According to PBEsol, Cd3HgMn2Te6 in P3m1 (on the lattice of Cd3HgZn2Te6) has a largest spin moment on one atom of 4.358 μB.
At the MACE-MPA-0 (machine-learned potential) level, Ta2GaC MAX phase in P6_3/mmc (under uniaxial strain of +1.2% in the [1-100] direction) shows an energy relative to the unstrained cell of 1.701 meV/atom and a uniaxial stress, positive in tension of 3.145 GPa.
According to PBEsol, NbPtSi in P4/nmm has a bulk modulus of 229 GPa.
According to PBEsol, K3PbSe3 in C2/m has a formation energy of -0.85 eV per atom.
At the HSE06 level, nickel monoaluminide (NiAl) in P2_13 shows a density of states within about 0.2 eV of the Fermi level of 0.243 states/eV per atom.
At the MS2 level, TiAuIn2 in P4/mmm (under uniaxial strain of -2.4% in the [001] direction) shows a volume of 18.6 Å³ per atom.
According to r2SCAN, Ti2WNi in Fm-3m has a density of 9.678 g/cm³, a mean distance to the nearest neighbour of 2.661 Å, a lattice constant a of 6.146 Å and a mean distance from the Ni site to its 8 nearest neighbours of 2.661 Å.
According to r2SCAN, ordered Al0.4In0.6P0.8Sb0.2 in R3m has a density of states within about 0.2 eV of the Fermi level of 0.036 states/eV per atom.
According to MS1, MnBeZn2O4 in I-42m (-2.4% uniaxial strain along [110], other dimensions held) has a largest spin moment on one atom of 4.431 μB.
At the r2SCAN level, V2MoO8 in Cmm2 (under uniaxial strain of +1% in the [001] direction) shows a longest distance from V to its first shell of neighbours of 2.006 Å and a mean transverse strain of -0.112 %.
According to PBEsol, ordered Rb0.5K0.5BrF in Cmcm ((100) biaxial strain, ε = -1.5%) has a calculated band gap of 2.22 eV.
At the TM level, KLiCdO2 in P3m1 shows a volume of 14.5 Å³ per atom.
At the PBEsol level, Ag4Zn2Si2Se3S5 in P1 shows a bulk modulus of 67 GPa.
At the HSE06 level, YNiB2 in Amm2 ([100] axis strained by +2.25%, remaining dimensions unchanged) shows a calculated band gap of 0.00 eV.
At the SevenNet-l3i5 (machine-learned potential) level, AgIn4AlSe8 in P-42m shows an elastic constant C44 of 15.76 GPa, a Poisson's ratio (Hill average) of 0.273, a longitudinal speed of sound in a polycrystal of 2.901 km/s, a transverse speed of sound in a polycrystal of 1.621 km/s and an elastic Debye temperature of 174.0 K.
At the HSE06+D3(BJ) level, SnBrI3 in P2_1 (external pressure of 1 GPa) (remark: without LO-TO splitting) shows a highest zone-center phonon frequency of 266 cm⁻¹.